DFT results

ordered Al0.5Ga0.5Te (space group Cm, No. 8) / r2SCAN+rVV10 (remark: doubtful: it includes the strain energy of another functional's geometry) / mixing energy relative to GaTe and AlTe in the C2/m structure: -12.47 meV/atom